Q: What does HSE06 give for interstitial H in amorphous In-Si oxide (In:Si = 14:1) (152-atom sample no. 5) (remark: a learned potential made the glass; the activation energy is too high, to judge by measurements on In-Ga-Zn oxides)?
A: The long-range migration barrier from the deepest site (charge +1) is 1.36 eV.

Task: estimate the HISS result for V_O in a-In-Zn-O (In:Zn = 1:3) (number of atoms: 153, sample index: 1) (remark: a learned potential made the glass; not checked against measurements; corrected for the glass's own relaxation).
Answer: long-range migration barrier from the deepest site (charge +2) 1.66 eV

Q: What does HSE06 (relaxed in HSE06) give for H interstitial in amorphous In-Ga-Zn-O (In:Ga:Zn = 4:1:1) (number of atoms: 174, sample index: 7) (remark: a learned potential made the glass; the activation energy is too high, to judge by measurements; corrected for the glass's own relaxation)?
A: The long-range migration barrier from the deepest site (charge +1) is 0.94 eV.